r2SCAN+rVV10//rev-vdW-DF2 gives solid Al(C5Me5)2H (molecular crystal, space group Pbca, 8 formula units per primitive cell) (remark: the same calculation in rev-vdW-DF2 missed its lab check on differences between like compounds) a static sublimation energy without vibrational contributions of 117.6 kJ mol⁻¹ and a ΔH_subl at 298 K (est., static energy less 2RT) of 112.6 kJ mol⁻¹.
rev-vdW-DF2 gives solid Zr(C20H29)(C7H7) (C20H29 has SMILES c1c(C2CCCC2)c[c-](C2CCCC2)c1C1CCCC1, C7H7 has SMILES C1=CC=C[CH-]C=C1) (molecular crystal, space group Pna21, 8 formula units per primitive cell, an ordered model of a disordered crystal) (remark: this method missed its lab check on differences between like compounds; this functional's sublimation energies depend on the pseudopotentials) a static sublimation energy without vibrational contributions of 170.3 kJ mol⁻¹, a ΔH_subl at 298 K (est., static energy less 2RT) of 165.3 kJ mol⁻¹, a cohesive energy of the crystal relative to unrelaxed molecules of 178.4 kJ mol⁻¹ and a conformational energy change from the in-crystal to the relaxed gas-phase geometry of -8.1 kJ mol⁻¹.
rev-vdW-DF2 predicts that the sublimation Li4(C4F9O)4(s) → Li4(C4F9O)4(g) (C4F9O has SMILES [O-]C(C(F)(F)F)(C(F)(F)F)C(F)(F)F) (molecular crystal, SG P21/c, 4 f.u./primitive cell) (remark: this method missed its lab check on differences between like compounds; the molecule's bonding changes as it leaves the crystal; this functional's sublimation energies depend on the pseudopotentials) has a static sublimation energy without vibrational contributions of 105.5 kJ mol⁻¹, a ΔH_subl at 298 K (est., static energy less 2RT) of 100.5 kJ mol⁻¹, a cohesive energy of the crystal relative to unrelaxed molecules of 110.4 kJ mol⁻¹ and a conformational energy change from the in-crystal to the relaxed gas-phase geometry of -5.0 kJ mol⁻¹.
PBE0-D4//rev-vdW-DF2 predicts that solid Fe2(acac)3(hfac)2 (molecular solid with P-1 symmetry, 2-formula-unit primitive cell, idealized ordered version of a disordered crystal) (remark: the same calculation in rev-vdW-DF2 missed its lab check on differences between like compounds) has a static sublimation energy without vibrational contributions of 144.2 kJ mol⁻¹, a ΔH_subl at 298 K (est., static energy less 2RT) of 139.2 kJ mol⁻¹ and a D4 dispersion correction to the static sublimation energy of 163.0 kJ mol⁻¹.
PBE0-D4//rev-vdW-DF2 gives solid Sc(C13H28N3)3 (C13H28N3 has SMILES CC(C)N=C([N-]C(C)C)N(C(C)C)C(C)C) (hypothetical P21/c molecular crystal with 4 formula units in the primitive cell, packing taken from the Ce analog) (remark: the same calculation in rev-vdW-DF2 missed its lab check on differences between like compounds) a static sublimation energy without vibrational contributions of 138.8 kJ mol⁻¹, a ΔH_subl at 298 K (est., static energy less 2RT) of 133.9 kJ mol⁻¹ and a D4 dispersion correction to the static sublimation energy of 176.8 kJ mol⁻¹.
r2SCAN-D4//rev-vdW-DF2 gives the sublimation Zn2(C7H14NS2)4(s) → Zn2(C7H14NS2)4(g) (C7H14NS2 has SMILES CCCCN(CC)C(=S)[S-]) (molecular crystal, space group Pbca, 4 formula units per primitive cell, an ordered model of a disordered crystal) (remark: the same calculation in rev-vdW-DF2 missed its lab check on differences between like compounds) a static sublimation energy without vibrational contributions of 241.3 kJ mol⁻¹, a ΔH_subl at 298 K (est., static energy less 2RT) of 236.3 kJ mol⁻¹ and a D4 dispersion correction to the static sublimation energy of 148.4 kJ mol⁻¹.
rev-vdW-DF2 gives solid Ti(C9H27Si4)(NMe2)3 (C9H27Si4 has SMILES C[Si](C)(C)[Si-]([Si](C)(C)C)[Si](C)(C)C) (hypothetical R3c molecular crystal with 2 formula units in the primitive cell, packing taken from the Hf analog) (remark: this method missed its lab check on differences between like compounds; this functional's sublimation energies depend on the pseudopotentials) a static sublimation energy without vibrational contributions of 137.9 kJ mol⁻¹, a Δ_subH at 298 K of 134.5 kJ mol⁻¹, a cohesive energy of the crystal relative to unrelaxed molecules of 142.9 kJ mol⁻¹ and a conformational energy change from the in-crystal to the relaxed gas-phase geometry of -4.9 kJ mol⁻¹.
PBE0-D4//rev-vdW-DF2 gives solid Gd(C11H21Si2)3 (C11H21Si2 has SMILES C[Si](C)(C)c1cc[c-]([Si](C)(C)C)c1) (hypothetical P21/c molecular crystal with 4 formula units in the primitive cell, packing taken from the Y analog) (remark: the same calculation in rev-vdW-DF2 missed its lab check on differences between like compounds) a static sublimation energy without vibrational contributions of 153.8 kJ mol⁻¹, a ΔH_subl at 298 K (est., static energy less 2RT) of 148.8 kJ mol⁻¹ and a D4 dispersion correction to the static sublimation energy of 192.5 kJ mol⁻¹.
rev-vdW-DF2 gives solid Ta(C15H28N3)2(C3H9NSi)(NMe2) (C15H28N3 has SMILES CN(C)C(=NC1CCCCC1)[N-]C1CCCCC1, C3H9NSi has SMILES C[Si](C)(C)[N-2]) (molecular crystal, SG P21/c, 4 f.u./primitive cell) (remark: this method missed its lab check on differences between like compounds; this functional's sublimation energies depend on the pseudopotentials) a static sublimation energy without vibrational contributions of 190.1 kJ mol⁻¹, a ΔH_subl at 298 K (est., static energy less 2RT) of 185.2 kJ mol⁻¹, a cohesive energy of the crystal relative to unrelaxed molecules of 201.9 kJ mol⁻¹ and a conformational energy change from the in-crystal to the relaxed gas-phase geometry of -11.7 kJ mol⁻¹.
PBE0-D4//rev-vdW-DF2 predicts that solid Er(C2H12B2N)3(thf) (C2H12B2N has SMILES [BH3-][N+]([BH3-])(C)C) (molecular crystal, space group Pca21, 8 formula units per primitive cell, an ordered model of a disordered crystal) (remark: the same calculation in rev-vdW-DF2 missed its lab check on differences between like compounds) has a static sublimation energy without vibrational contributions of 114.6 kJ mol⁻¹, a ΔH_subl at 298 K (est., static energy less 2RT) of 109.6 kJ mol⁻¹ and a D4 dispersion correction to the static sublimation energy of 121.3 kJ mol⁻¹.
r2SCAN-D4//rev-vdW-DF2 predicts that solid Fe(C7H3N2)(C5H5) (C7H3N2 has SMILES N#CC1=CC=CC1=C=[N-]) (molecular crystal, SG P21/m, 2 f.u./primitive cell) (remark: the same calculation in rev-vdW-DF2 missed its lab check on differences between like compounds) has a static sublimation energy without vibrational contributions of 111.9 kJ mol⁻¹, a Δ_subH at 298 K of 106.2 kJ mol⁻¹ and a D4 dispersion correction to the static sublimation energy of 55.0 kJ mol⁻¹.
PBE0-D4//rev-vdW-DF2 gives solid Fe2(C4H8S2)(CO)6 (C4H8S2 has SMILES CCC([S-])C[S-]) (molecular solid with P-1 symmetry, 4-formula-unit primitive cell, idealized ordered version of a disordered crystal) (remark: the same calculation in rev-vdW-DF2 missed its lab check on differences between like compounds) a static sublimation energy without vibrational contributions of 97.2 kJ mol⁻¹, a ΔH_subl at 298 K (est., static energy less 2RT) of 92.2 kJ mol⁻¹ and a D4 dispersion correction to the static sublimation energy of 109.4 kJ mol⁻¹.